At the r2SCAN meta-GGA level, RuSb (Pnma) shows a first-shell Sb bond distance (max.) of 2.728 angstrom.
At the HSE06 hybrid DFT level, Al2B4As3PSb2 (#8) (-3% uniaxial strain along [010]) shows a first-shell Sb bond distance (max.) of 2.278 angstrom and an average transverse strain of 0.506 %.
According to r2SCAN meta-GGA, Cr4SbP7 (#1) (at 5 GPa) has a first-shell Sb bond distance (max.) of 2.664 angstrom and a relative change in volume ΔV/V_0 of -2.920 %.
According to r2SCAN+rVV10, GeBiSbTe4 (#8) (-1.2% biaxial strain in the (100) plane) has a first-shell Sb bond distance (max.) of 3.215 angstrom and a lattice strain perpendicular to the (100) planes of 0.968 %.